crystal	space group	method	result
Cr5GaSe8	F-43m, cubic	r2SCAN	μ_Ga 0.04 μ_B
Y2NiAl2	Immm	r2SCAN	DOS at the Fermi level 0.81 per eV per atom
CuF6La	R-3m, rhombohedral	r2SCAN	E_hull 33 meV per atom; cohesive energy 4.69 eV/atom; density ρ 5.49 g/cm3
cobalt(II) perchlorate	R-3, rhombohedral	r2SCAN+rVV10	V_zz(Co) 9.42 ×10²¹ V/m²; (V_xx − V_yy)/V_zz at the Co site 0.00; size of the Co NMR quadrupolar coupling C_Q 95.7 MHz; frequency of the uppermost Co NQR line 20.5 MHz; V_zz(Cl) -3.16 ×10²¹ V/m²; (V_xx − V_yy)/V_zz at the Cl site 0.00